First-principles data

## FeNi2 [Cmmm, no. 65]
MACE-MPA-0 (machine-learned potential) results
ΔE vs. I4/mmm order: -15.15 meV atom⁻¹

## Sn3SSe2 [Cmcm]
PBE results
remark: doubtful: it includes the strain energy of another functional's geometry
ΔE vs. I4/mmm order: -0.733 meV atom⁻¹